At the DFT (LDA) level, BeZnTe2 (Cm, no. 8) (remark: doubtful: it includes the strain energy of another functional's geometry) shows a configurational energy (Pna21 ordering taken as zero) of 17.90 meV/atom.

At the DFT (PBEsol) level, CdHgS2 (Pmc21) shows a configurational energy (Pna21 ordering taken as zero) of -0.078 meV/atom.

According to DFT (PBEsol), AgInTe2 (P21, no. 4) has a configurational energy (Pna21 ordering taken as zero) of 27.88 meV/atom.

According to PBEsol+D3(BJ), BeSiN2 (Pca21, no. 29) (remark: doubtful: it includes the strain energy of another functional's geometry) has a configurational energy (Pna21 ordering taken as zero) of 120.0 meV/atom.